First-principles data

With HSE, we obtain for the germanium–lithium complex (Ge(Al)–Li(Al)) in wurtzite AlN in P63mc, #186 (charge +1, spin 1, about C1 symmetry, nucleus: Al with 4 N at 1.87 to 1.89 Å, 1.89 Å from the atom with the most spin, mean of 2 alike) (remark: the ground state is unsure) a quadrupole coupling constant C_Q(²⁷Al) of 4.27 MHz, an asymmetry parameter of the electric-field-gradient (EFG) tensor of 0.55, a Voronoi spin population of the atom of -0.001 electrons, a site-projected net spin of s character (PAW sphere) of -0.003 electrons, a p-orbital spin population in the atom's PAW sphere of -0.005 electrons and a d-projected spin magnetization within the atom's PAW sphere of 0.004 electrons.